Calculated properties

gas-phase ion-pair formation e⁻ + SiMe3(NMe2) → SiMe3⁻ + NMe2⁺ (rearranged) + e⁻
functional: PBE0-D3(BJ)//ωB97X-D3(BJ)
remark: not checked against measurements
thermodynamic threshold (T = 0 K): 9.01 eV

cubic indium(III) phosphide [F-43m, No. 216], W-on-In substitution, charge-neutral paramagnetic centers with 1 unpaired electron, N_def = 1×10^20 cm^-3
functional: HSE06 (partly with r2SCAN force constants) + T-matrix and Boltzmann transport
remark: the same calculation in r2SCAN missed its lab check; leaves out scattering by the defect's spin or reorientation; from a small supercell, whose images affect the defect strongly
κL (300 K, boundary MFP 20 nm): 4.02 W m⁻¹ K⁻¹
κL (300 K, boundary MFP 100 nm): 9.37 W m⁻¹ K⁻¹
κL (300 K, boundary MFP 1000 nm): 20.3 W m⁻¹ K⁻¹

Sn-O bond-breaking reaction in aqueous etching of Sn silicate by the F⁻ ion (cluster model Sn(OH)3-OSi(OH)3), plus 3 explicit H2O, etchant conc. 1 M, route beginning with attachment of the incoming group to the metal
functional: PBE0-D3(BJ)/SMD//B3LYP-D4
remark: this method missed its lab check; includes the metal's uptake of water; the metal may hold too few waters; forms with a further bridge, which can be much lower, were left out
relative free energy of the product complex (PC) at 25 °C, with the sum of the isolated reactants set to zero: -48.9 kJ mol⁻¹

(001) CuCl2, reaction Cu(dmae)* + Cl* → Cu vacancy + CuCl(dmae)(g) (dmae = 2-dimethylaminoethoxide) at a top Cu atom (originally bonded to 4 Cl), 1.67 nm^2 surface supercell
functional: r2SCAN+rVV10
remark: not checked against measurements; a lower magnetic state may exist
energy change on desorption of the etch product: 3.14 eV

otherwise H-covered Si(001)-2×1, reaction C3H7* → H* + C3H6(g) (β-hydride elimination; the group's β H atom goes to the Si atom that bore the alkyl) at the two atoms of one dimer (Si-C3H7 and Si-H), 2.36 nm² cell
functional: r2SCAN+rVV10
zero-point correction to the activation barrier: -0.18 eV
ZPE change from reactants to separated products: -0.18 eV

In-Ga-Zn oxide (amorphous, 5:1:6 metal atomic ratio), O atom (bonded to 1 In and 3 Zn; to 1 In and 2 Zn without the defect; 2.71 Å from the defect) at interstitial H (charge -1; as a hydroxyl; nearest metals Zn at 2.3 Å, Zn at 2.4 Å, Zn at 2.5 Å, In at 2.5 Å and Zn at 2.8 Å)
functional: HSE06 on r2SCAN geometries
remark: such values missed their lab check; a learned potential made the glass; it may ionize in a larger cell; metals trap two of the electrons, and in HSE06 such forms are almost never as stable as charge +1
C_Q(¹⁷O): -2.59 MHz

CH3CH2OH* dissociation to CH3CH2O* + H* on CH2CHCH2/Mo(110) with 2.7 CH2CHCH2 species/nm², cell cross-section 1.12 nm^2
functional: rev-vdW-DF2
r(O···H) of the scissile bond in the transition structure: 1.17 Å
ν‡ (magnitude of the imaginary frequency, fixed slab): 910 cm^-1
net atomic Bader charges summed over the adsorbate in the transition state: -0.37 e
ZPVE correction to the forward barrier height: -0.17 eV

a C dangling bond (backed by three Si) near the interface of SiO2 on the polar faces of 4H-SiC, 0.8 Å into the 4H-SiC from interface 2, the C face, (000-1), of 4H-SiC against SiO2, total charge +1, reaction: among the atoms of C-H + H on an anion, a step that breaks O-H and forms C-H
functional: r²SCAN
remark: one path at one site in one model; a more direct path may be much lower; the reactants have a lower arrangement; the same calculation in HSE06 missed its lab check
forward activation energy: 1.41 eV